compound & symmetry & functional & result \\
\hline
InVI₃ & R3c & r2SCAN+U+rVV10 & theoretical density 5.17 g/cc; energy relative to competing phases 112 meV atom⁻¹ \\
Y₂SbO₅ & P2₁/m & r2SCAN+rVV10 & magnetization M 0.0 μ_B/atom \\